First-principles data

HSE06-D3(BJ)//r²SCAN+rVV10 run on otherwise H-terminated Si(110), reaction SiHCl3(g) → SiCl3* + H* (dissociative adsorption) at two top atoms that surface each other across a trough (bare Si and bare Si), surface supercell of 1.25 nm² (remark: not checked against measurements) finished: E_ads before reaction (negative = bound) = -0.51 eV, ΔE_rxn from the separated reactants to the product = -2.54 eV
r²SCAN+rVV10 run on amorphous SiO₂ surface with a coverage of 4.1 OH/nm², etch step (*O)3SiF + HBr(g) → (*O)2SiBrF + *OH (HBr breaking the Si-O back bond), at the Si atom initially bonded to one F (1.56 Å) and three O (1.61, 1.62, 1.63 Å), 1.63 Å bond cleaved, 1.45 nm² surface cell (remark: not checked against measurements; one patch of a glass that a learned potential made; one site of one small amorphous model; the surface is metastable, as it has a lower form) finished: adsorption energy E_ads before reaction (negative = exothermic) = -0.54 eV, reaction energy ΔE_r (product relative to isolated reactants) = -0.86 eV, relative energy of the product at the best site found (separated reactants as zero) = -0.92 eV